DFT results

When V4NiPd (space group P2/m) is calculated with RPA@r2SCAN, the energy of mixing from V2Pd and V2Ni in the Fmmm structure is 1.958 meV/atom.